CaBiSbB2O7 [R3]; DFT-HSE06; density 5.528 g/cm³; mean distance to the nearest neighbour 1.642 Å; lattice constant a 4.953 Å; lattice constant c 21.39 Å; mean distance from the Ca site to its 6 nearest neighbours 2.437 Å
GaBNP [C2/m]; r2SCAN+rVV10; formation energy -0.39 eV per atom